First-principles data

Q: What does r2SCAN meta-GGA give for ZnMgSrN₂ [P-3m1, #164]?
A: The E_f is -0.68 eV/atom.

Q: What does r2SCAN meta-GGA give for Sr₄GeSiB₄O₁₄ [P1, #1]?
A: The E_f is -2.89 eV/atom.

Q: What does r2SCAN meta-GGA give for AlIn₂N₃ [Cmc2₁, #36]?
A: The E_f is -0.60 eV/atom.

Task: estimate the r2SCAN+U result for CuO (cupric oxide) [C2/c, #15].
Answer: E_f -0.78 eV/atom
In experiments on CuO (tenorite, C2/c), the formation enthalpy is -157.3 kJ/mol (298 K).

Task: estimate the r2SCAN meta-GGA result for Co3P [P4/nmm].
Answer: E_f -0.32 eV/atom

Task: estimate the r2SCAN meta-GGA result for Nb₃S₄ [P6₃/m, #176].
Answer: E_f -1.31 eV/atom

Q: What does r2SCAN meta-GGA give for Nb₂Zr₂Ba₃KO₁₂ [P-4m2, #115]?
A: The E_f is -3.28 eV/atom.

Task: estimate the r2SCAN+rVV10 result for Au3AsS3 [R3c].
Answer: E_f -0.09 eV/atom

Task: estimate the r2SCAN meta-GGA result for ZrZnN₂ [Pna2₁, #33].
Answer: E_f -1.06 eV/atom

Q: What does r2SCAN+rVV10 give for BiSbTe4 [Cm]?
A: The E_f is -0.13 eV/atom.

Q: What does r2SCAN meta-GGA give for GaRa₃N₃ [P6₃/m, #176]?
A: The E_f is -0.52 eV/atom.

Q: What does r2SCAN meta-GGA give for Cu₄SiAsSe₄ [I-4, #82]?
A: The E_f is -0.20 eV/atom.

Q: What does r2SCAN meta-GGA give for Cr23C6-type Fe₂₃B₆?
A: The E_f is -0.12 eV/atom.

Q: What does r2SCAN meta-GGA give for Al₄Zn [I4/m, #87]?
A: The E_f is 0.03 eV/atom.

Q: What does r2SCAN+rVV10 give for TlPO₃ (thallium metaphosphate) [Pnma, #62]?
A: The E_f is -2.00 eV/atom.

Q: What does r2SCAN meta-GGA give for NaCoAs [P4/nmm]?
A: The E_f is -0.33 eV/atom.